Calculated properties

- amorphous Al2O3 with 7.2 F per nm², Al atom (bonded to 2 C, and to F of the surface) of intact adsorbed AlEt3, coverage 0.90 per nm²: r²SCAN ΔSCF on r²SCAN+rVV10 geometries (remark: not checked against measurements; one small patch, and a learned potential made the glass; the surface is metastable, as it has a lower form; partly dissociated, with a bond stretched by over 18%; a bond of the surface opens) ΔEB(Al 2p3/2) vs. gas-phase Al(C2H5)3 (Al bonded to 3 C) 1.46 eV, initial-state part of the Al 2p3/2 shift (relative to Al bonded to 3 C in gaseous AlEt3) 2.20 eV, final-state (screening) part of the Al 2p3/2 shift (relative to Al bonded to 3 C in gaseous AlEt3) -0.74 eV